DFT results

| crystal | system | theory | greatest force pulling the Al back [eV/Å] | rise of the Al at the greatest force [Å] | angle of its flight from the normal (as the Al comes clear) [degrees] | kinetic energy of its lateral motion (as the Al comes clear) [eV] | kinetic energy of the slab (as the Al comes clear) [eV] | largest displacement in the slab (as the Al comes clear) [Å] |
|---|---|---|---|---|---|---|---|---|
| fluorinated alpha-Al2O3 (0001) bearing 5.1 on-top F/nm² and 5.1 bridge-bonded F/nm² | recoil ejection of Al from the surface, Al launched straight out along the surface normal, E_recoil = 24.94 eV, 5×Al-O + 1×Al-F bonds, 3.24 Å under the highest atom, A = 1.37 nm², T = 0 K, one run | r2SCAN molecular dynamics | 6.79 | 0.54 | 13 | 0.28 | 2.99 | 0.68 |